La8Pt5AuPb2 (Fmm2) by HSE06 => calculated band-gap energy 0.00 eV
Bi2AsTe (R-3m) by HSE06 => calculated band-gap energy 0.00 eV
Hf3Pt2NiAl3 (P-62m), (10-10) surface, 6.1 Å film by r2SCAN => calculated band-gap energy 0.00 eV
HfRhNiZn (I-4m2) by HSE06 => calculated band-gap energy 0.00 eV
KLiZnTe2 (C2/m), (100)-oriented surface, 12.0 Å thick film by HSE06 => calculated band-gap energy 2.37 eV
Rh3In (Pmmn), (100)-oriented surface, 6.8 Å thick film by r2SCAN => calculated band-gap energy 0.00 eV
Sb6TeO12 (R-3) by r2SCAN+D3(BJ) => calculated band-gap energy 3.22 eV
ordered BaHf0.5Zr0.5F6 (C222) by revTPSS => calculated band-gap energy 6.84 eV